First-principles data

gaseous RhOBr, name: bromooxorhodium by B2GP-PLYP-D3(BJ)//ωB97X-D3(BJ) (remark: not checked against measurements) -> vertical ionization energy 10.14 eV, adiabatic electron affinity 2.84 eV, anion vertical detachment energy 3.26 eV
gaseous InMe2(iPr), name: isopropyldimethylindium by r2SCAN-D4//ωB97X-D3(BJ) (remark: not checked against measurements) -> vertical ionization energy 7.89 eV, adiabatic ionization energy 6.94 eV, adiabatic electron affinity 0.46 eV, anion vertical detachment energy 1.09 eV
gaseous Ge(SiH3)2, name: bis(silyl)germanium by B2GP-PLYP-D3(BJ)//ωB97X-D3(BJ) -> vertical ionization energy 8.53 eV
gaseous BeMe, name: methylberyllium by B2GP-PLYP-D3(BJ)//ωB97X-D3(BJ) (remark: not checked against measurements) -> vertical ionization energy 7.86 eV, adiabatic ionization energy 7.85 eV, vertical electron affinity 0.44 eV, adiabatic electron affinity 0.48 eV, anion vertical detachment energy 0.47 eV
gaseous NiPr2, name: diisopropylaminyl radical by B2GP-PLYP-D3(BJ)//ωB97X-D3(BJ) (remark: not checked against measurements) -> vertical ionization energy 8.75 eV, adiabatic ionization energy (the cation is rearranged) 5.05 eV, vertical electron affinity 0.47 eV, anion vertical detachment energy 0.88 eV
gaseous ZnEt(NH2), name: amido(ethyl)zinc by B2GP-PLYP-D3(BJ)//ωB97X-D3(BJ) (remark: not checked against measurements) -> vertical ionization energy 8.84 eV, adiabatic ionization energy 8.56 eV
gaseous Mo(C6H6)2, name: bis(benzene)molybdenum by ωB97M-V//ωB97X-D3(BJ) (remark: not checked against measurements) -> vertical ionization energy 5.25 eV, adiabatic ionization energy 5.28 eV
gaseous HOBr, name: hypobromous acid by CCSD(T)//ωB97X-D3(BJ) (remark: not checked against measurements) -> vertical ionization energy 10.65 eV, adiabatic ionization energy 10.56 eV, vertical electron affinity 0.15 eV, adiabatic electron affinity (the anion is in loosely held pieces) 1.84 eV, anion vertical detachment energy (the anion is in loosely held pieces) 3.97 eV